Calculated properties

At the vdW-DF-C09 level, Pt5Zn (space group P4/mmm) shows a DOS near EF (about ±0.2 eV) of 1.254 states/eV per atom.
At the PBEsol+SOC level, YMnCoGe2 (space group I-4m2) shows a DOS near EF (about ±0.2 eV) of 0.973 states/eV per atom, a highest spin moment of any atom of 2.311 Bohr magnetons and a maximum magnitude of the site-projected orbital moment of 0.015 Bohr magnetons.
According to N12, NiAs-type TiTe has a DOS near EF (about ±0.2 eV) of 0.554 states/eV per atom and a ⟨vF⟩ of 2.191 10⁵ m/s.
According to r2SCAN+SOC, Ru4AgGa5 (space group P4/mmm) has a DOS near EF (about ±0.2 eV) of 0.552 states/eV per atom.
According to r2SCAN+SOC, Y2Pt2In (space group P4/mbm) (remark: doubtful) has a DOS near EF (about ±0.2 eV) of 0.512 states/eV per atom.
According to TASK, In4NPSb2 (space group P3m1) (on the lattice of In4NPAs2) has a DOS near EF (about ±0.2 eV) of 0.094 states/eV per atom.
At the SCAN level, Ni4AgAl5 (space group P4/mmm) (remark: doubtful) shows a DOS near EF (about ±0.2 eV) of 0.353 states/eV per atom.
According to DFT (PBEsol), Mg4RhPd2Ag (space group R-3m) (+1% biaxial strain in the (0001) plane) has a DOS near EF (about ±0.2 eV) of 0.424 states/eV per atom, an E(ε) − E(0) of 2.058 meV/atom and an average in-plane stress (tensile positive) of 2.099 GPa.